Simulation summary

## ZnIn2SnO6 (space group R3, No. 146)
r²SCAN+rVV10 results
ρ: 7.09 g/cm³
ΔE vs. competing phases: 33 meV atom⁻¹
energy of cohesion: 4.59 eV atom⁻¹

## Sr2CuGa (space group R3m, No. 160)
rev-vdW-DF2 results
formation enthalpy: -0.27 eV atom⁻¹

## TlGdW2O8 (space group C2/c, No. 15)
r²SCAN+U results
lowest optical phonon frequency at Γ: 45 cm^-1

## Li2SrBr4 (space group C2/m, No. 12)
r²SCAN+rVV10 results
V/N: 29.8 Å^3/atom

## ordered Hf0.5Ti0.5O2 (space group P2/c, No. 13), without spin polarization
r²SCAN+U results
V/N: 11.1 Å^3/atom

## VIrBe4 (10-10) (space group P63mc, No. 186)
r2SCAN results
specific surface energy: 2.82 J m-2

## BaTa2O6 (space group Fm-3m, No. 225)
r²SCAN with the gap of HSE06, with independent particles results
max. principal optical refractive index extrapolated to zero photon energy: 2.14
single-oscillator energy E0: 7.6 eV

## Y2CS (space group R-3m, No. 166)
r²SCAN+rVV10 results
net spin moment: 0.00 μB per atom